Compound & Symmetry & Case & Method & Remark & Result \\
\hline
BaNiF4 & No. 36 & migration of the barium vacancy, ion charge: 2, path: the easiest & HSE06 on a learned potential's paths & - & migration barrier E_m 1.60 eV \\
TlCd(NO2)3 & No. 146 & point defect F(O), Wyckoff position 9b (0.0, 0.77, 0.29), chemical potentials fixed by the host's decomposition products & r2SCAN with HSE06 band edges & further charges may be stable & formation energy at the VBM for charge state +1 0.80 eV; formation energy at the VBM for charge state 0 1.86 eV \\
alpha-Al2O3 & R-3c & C on Al's site next to Zn on Al's site & r²SCAN & - & metastable (4-/5-) charge transition level above the VBM 6.37 eV \\
Pd(NO3)2 & No. 14 & point defect Va(Pd) & r2SCAN+rVV10 with HSE06 band edges & - & number of unpaired electrons (q = 0) 0.00; number of unpaired electrons (q = -1) 1; number of unpaired electrons (q = -2) 0.00 \\
tetragonal scheelite BiVO4 & - & point defect H(i) & DD-RSH-CAM & - & (+/0) charge transition level above the VBM 1.67 eV; donor ionization energy (+/0) 2.23 eV \\
alpha-quartz SiO2 & - & C(O)–Ga(Si) pair & HSE & C_O–Ga_Si(+1) has rearranged away from the named sites; C_O–Ga_Si can rearrange into a lower defect & association energy for C(O)^{2+} + Ga(Si)^{-} → (C(O)-Ga(Si))^{+} (energy cost of separating the pair) 4.38 eV \\
Sc4RuCu2Ga (11-20) & No. 166 & Sc4RuCu2Ga-terminated, with Sc4RuCu2Ga beneath & r²SCAN & - & workfunction 3.70 eV \\
CuPt-ordered Ga0.5Al0.5As & - & point defect As(Ga), optimal growth conditions for forming the defect & r2SCAN with HSE06 band edges & - & formation energy at the VBM for charge state +2 0.23 eV; formation energy at the VBM for charge state +1 0.75 eV; formation energy at the VBM for charge state 0 1.68 eV; formation energy at the VBM for charge state -1 3.65 eV; formation energy at the VBM for charge state -2 5.65 eV \\
ordered MgSe0.75S0.25 & No. 31 & point defect N(S) & r2SCAN+rVV10 with HSE06 band edges & - & E_ZPL (electron capture, initial charge 0) 3.06 eV; reorganization energy for electron capture by the q = 0 defect 0.50 eV; mean phonon energy E_ph for capture of an electron by the 0 charge state 42 meV; Huang–Rhys factor (lower bound) for electron capture in the 0 charge state 12.0; classical barrier for nonradiative electron capture in the 0 charge state 3.29 eV; vertical emission energy for radiative electron capture by the 0 state 2.56 eV \\
GdNiZn (10-10) & No. 189 & terminated by a half-occupied layer of Zn, with GdNiZn beneath & r²SCAN & - & workfunction 3.53 eV \\
NbIrS4 (001) & No. 31 & S-terminated, with S, S, S and Nb2Ir2 beneath, from the bulk band edges & HSE & - & valence band maximum below the vacuum level 6.39 eV \\
α-Si3N4 & - & point defect Ga(Si), Wyckoff 6c, x = 0.09, y = 0.83, z = 0.29, in the chemical potential limit that most favors the defect & r2SCAN with HSE06 band edges & further charges may be stable & formation energy at the VBM for charge state +1 2.89 eV; formation energy at the VBM for charge state 0 2.38 eV; formation energy at the VBM for charge state -1 3.52 eV \\
ZrCoSi (100) & No. 62 & terminated by 2 Zr, with Co beneath & r²SCAN & - & workfunction 3.27 eV \\
LiNbO2 & No. 160 & point defect H(i), optimal growth conditions for forming the defect & r2SCAN with HSE06 band edges & - & formation energy at the VBM for charge state +1 1.74 eV; formation energy at the VBM for charge state 0 3.26 eV; formation energy at the VBM for charge state -1 5.30 eV \\
Ba2BiScO6 (110) & No. 225 & terminated by a half-occupied layer of O, with Ba2BiScO2 beneath, from the bulk band edges & HSE & - & valence band maximum below the vacuum level 7.33 eV \\
M-type LuTaO4 & - & point defect H(i), optimal growth conditions for forming the defect & r2SCAN with HSE06 band edges & - & formation energy at the VBM for charge state +1 -1.83 eV; formation energy at the VBM for charge state -1 6.22 eV \\
Cu2TeCl6 & No. 148 & - & r2SCAN+rVV10 & - & exfoliation energy normalised by in-plane area 16.0 meV/Å²; exfoliation energy per atom 63 meV per atom; monolayer ionization potential 6.06 eV \\
KLiYF5 & No. 14 & point defect Ba(K), optimal growth conditions for forming the defect & r2SCAN with HSE06 band edges & - & formation energy at the VBM for charge state +1 -7.04 eV; formation energy at the VBM for charge state 0 1.67 eV; formation energy at the VBM for charge state -1 10.92 eV \\
pseudowollastonite-type SrSiO3 & - & neutral point defect Va(Si), 4e site (0, 0.83, 0.25), under Si-rich conditions & r²SCAN & - & defect formation enthalpy ΔH_f 11.78 eV \\
ordered Hf0.875Zr0.125O2 (001) & No. 2 & terminated by 2 O, with 2 Hf, 2 O, 2 O, 2 Hf, 2 O, 2 O and HfZr beneath, from the bulk band edges & HSE & - & conduction band minimum below the vacuum level 2.03 eV \\
double perovskite Ba2ScTaO6 & No. 225 & point defect W(Ta) & HSE & - & (+/0) charge transition level above the VBM 3.58 eV; donor ionization energy (+/0) 1.08 eV; acceptor ionization energy (0/-) 4.01 eV; (0/-) charge transition level below the CBM 0.65 eV; (-/2-) charge transition level above the VBM 4.39 eV; (-/2-) charge transition level below the CBM 0.26 eV \\
ordered AlAs0.5P0.5 & No. 115 & point defect H(i) & HSE & - & (+/-) charge transition level above the VBM 1.20 eV; (+/-) charge transition level below the CBM 0.72 eV \\
Ba(OH)2·H2O & Pmc21 & (010) surface, ending in OH over 2 H & r2SCAN+rVV10 & - & Δz of surface O (positive away from the slab center) -0.40 Å; Δz of surface H (positive away from the slab center) 0.48 Å \\
Mn0.125Mg0.875Te & No. 186 & randomly substituted solid solution & r2SCAN+rVV10 & - & atomic volume 33.1 Å3/atom \\
Sc4Pd3Cu (110) & No. 123 & Sc4Pd3Cu-terminated, with Sc4Pd3Cu beneath & r²SCAN & - & Δz of surface Sc (positive away from the slab center) 0.01 Å; Δz of surface Pd (positive away from the slab center) -0.22 Å; Δz of surface Cu (positive away from the slab center) -0.27 Å \\
rock salt TmAs (100) & No. 225 & TmAs-terminated, with TmAs beneath & r²SCAN & - & direction-averaged surface stress (tensile positive) 1.4 N/m \\
Hf5C4N & No. 71 & Al as a dilute alloying solute & r²SCAN & it replaces Hf & ΔH_sol at saturation 2.23 eV; volume change of the host lattice -3.5 Å³ per solute atom \\
LaCuOTe & No. 129 & neutral point defect Va(Cu), Cu-rich limit & r²SCAN & - & defect formation enthalpy ΔH_f -0.13 eV \\
Sr2Cu3 & P-3m1 & - & r2SCAN+rVV10 & - & relaxation strain of the exfoliated layer 0.5 %; centre-to-centre layer separation in the crystal 8.71 Å; distance of closest approach between atoms of different layers 4.40 Å \\
monoclinic Sr2ZnWO6 & - & point defect Va(O), Wyckoff position 4e at (0.31, 0.24, 0.03) & DD-RSH-CAM & The perfect crystal gains by a distortion that a defect or a carrier set off in another calculation, so it is probably unstable at 0 K, and these numbers are for the undistorted form & (2+/+) charge transition level above the VBM 4.44 eV; (2+/+) charge transition level below the CBM 1.40 eV \\
Nb2Pd3S8 & Pbam & (010) surface, ending in S over Pd and S, from the bulk band edges & HSE & - & valence band maximum below the vacuum level 6.22 eV \\
La2GeI2 & No. 166 & point defect B(Ge) & HSE & - & acceptor ionization energy (0/-) 0.63 eV; (0/-) charge transition level below the CBM 0.07 eV \\